Simulation summary

With DFT-PBEsol, we obtain for the Pd(Ni) defect (next to 12 Ni) in Fe₃Ni₁₃ (P6̄m2) (sublattice concentration 1/39) a substitutional energy of 0.19 eV.

With vdW-DF2, we obtain for the Se(Si) defect (site 2 of 2) in coesite (silicon(IV) oxide) (sublattice concentration 1/8) (remark: doubtful: it includes the strain energy of another functional's geometry) a substitutional energy of 8.79 eV.

With DFT-r2SCAN, we obtain for the Fe(Co) defect (9-fold site) in Y₆Co₂Zn (Immm) (sublattice concentration 1/8) (remark: doubtful: the cells may be in different spin or electronic states, so their differences needn't come from the stated change) a substitutional energy of -0.03 eV.

With DFT (LDA), we obtain for the Fe(Pd) defect in Pt₅Pd₂Zn (Pbam) (sublattice concentration 1/8) (remark: doubtful: it includes the strain energy of another functional's geometry) a substitutional energy of -0.39 eV.

Calculations on Sn substituting for Ga in CaZn3Ga (I4mm) (1 in 5) with SOGGA (remark: doubtful: it includes the strain energy of another functional's geometry) yield a substitutional energy of -0.04 eV.

With DFT-PBEsol, we obtain for the Hf(Mn) defect in manganese aluminum (P4/mmm) (sublattice concentration 1/16) a substitutional energy of 0.80 eV.

Calculations on the Si(B) defect (next to 1 As and 3 P) in B₇P₂As₃Sb₂ (R3m) (sublattice concentration 1/28) with DFT-PBEsol yield a substitutional energy of 0.97 eV.

Calculations on the Pt(Cu) defect in MgCu₄Bi (F4̄3m) (sublattice concentration 1/16) with BLYP (remark: doubtful: it includes the strain energy of another functional's geometry) yield a substitutional energy of -0.88 eV.

With DFT-HSE06, we obtain for Br substituting for Se (4-fold site) in Mo6BiSe8 (R-3) (1 in 16) (remark: doubtful: it includes the strain energy of another functional's geometry) a substitutional energy of -0.09 eV.

With DFT-r2SCAN, we obtain for the Ga(Sn) defect (3-fold site) in SnSTe (R3m) (sublattice concentration 1/8) a substitutional energy of 0.05 eV.

Calculations on the W(Al) defect in 3R-copper aluminum dioxide (sublattice concentration 1/13) with DFT-HSE06 yield a substitutional energy of 5.96 eV.

With r²SCAN+SOC, we obtain for the Se(P) defect in InGa₃PAs₃ (P3m1) (sublattice concentration 1/4) (remark: doubtful: it includes the strain energy of another functional's geometry) a substitutional energy of 0.31 eV.